* HfF4(100) slab, ligand transfer F* + B(CH3)3 → CH3* + BF(CH3)2, which hands CH3 to a top Hf atom (originally bonded to 6 F), lateral cell area of 1.52 nm²: r²SCAN+rVV10 C-Hf distance of the newly formed bond in the product 2.16 Å